a learned potential, harmonic, on a structure that the potential relaxed and DFT didn't run on Mg5TeO6(TeO3)2 [P3] finished: minimum optical mode frequency at Γ from a machine-learning force field (MLFF, imaginary modes negative) = 70 cm⁻¹, ω_max(Γ) (MLIP, no LO-TO splitting) = 835 cm⁻¹, phonon ω_min over cell-doubling q (ML potential, < 0 if imaginary) = 17 cm⁻¹, most negative phonon frequency (MLIP, 0 if no imaginary modes) = 0 cm⁻¹, highest phonon frequency from a machine-learned interatomic potential = 846 cm⁻¹, MLIP-predicted mean phonon wavenumber = 400 cm⁻¹
PET-MAD, harmonic (on a structure that the potential relaxed and DFT didn't) run on Cl2Te11 [C2, no. 5] finished: minimum optical mode frequency at Γ from a machine-learning force field (MLFF, imaginary modes negative) = 17 cm⁻¹, ω_max(Γ) (MLIP, no LO-TO splitting) = 295 cm⁻¹, phonon ω_min over cell-doubling q (ML potential, < 0 if imaginary) = 6 cm⁻¹, most negative phonon frequency (MLIP, 0 if no imaginary modes) = 0 cm⁻¹, highest phonon frequency from a machine-learned interatomic potential = 295 cm⁻¹, MLIP-predicted mean phonon wavenumber = 96 cm⁻¹